Simulation summary

Crystal & System & Functional & Remark & Result \\
\hline
N on O's site in amorphous In-Ga-Zn oxide (In:Ga:Zn = 1:4:1) & at an O site originally bonded to Ga at 1.82 Å, Ga at 1.83 Å, Zn at 2.02 Å, Fermi level at the conduction band minimum, against ½N2 and ½O2 & HSE06 hybrid DFT & a learned potential made the glass; not checked against measurements, and a related check on crystals missed; one site in one model; includes a lasting rearrangement of the glass & energy required to form the defect in charge state +1 5.61 eV \\
F-43m SiGe host with antimony incorporated at 1.56% of the silicon lattice positions (3.7×10²⁰ cm⁻³) & ordered alloy, periodic array of neutral dopants, at the undoped r2SCAN lattice, no spin-orbit coupling & LAK on r2SCAN geometries & the same calculation in HSE06 missed its lab check & optical mass for the same number of electrons added to the frozen bands of the undoped host 0.338 m0; unscreened plasmon energy of the undoped host at matched electron density in the rigid-band approximation (RBA) 1.22 eV \\
β-silicon nitride & Al interstitial (Al$_{i}$) & HSE06 hybrid DFT & a lower state may be missing; a charge may not be stable; the carriers may be the host's own; the host's gap may be too narrow; this method missed its lab check & trap level E$_t$ − E$_v$ (−3/−4) 5.42 eV; trap depth E$_c$ − E$_t$ (−3/−4) 0.35 eV \\
N on O's site in amorphous In-Zn oxide (In:Zn = 1:2) & at an O site originally bonded to Zn at 1.95 Å, Zn at 2.03 Å, In at 2.12 Å, In at 2.51 Å & r2SCAN meta-GGA & a learned potential made the glass; not checked against measurements, and a related check on crystals missed; one site in one model & reaction energy E$_r$ for occupying the vacant O site from ½N$_2$ (charge state going from 0 to -1, electron chemical potential at the CBM, negative if downhill) 1.18 eV; reaction energy E$_r$ for occupying the vacant O site from ½N$_2$ (charge state going from +2 to -1, electron chemical potential at the CBM, negative if downhill) 2.02 eV \\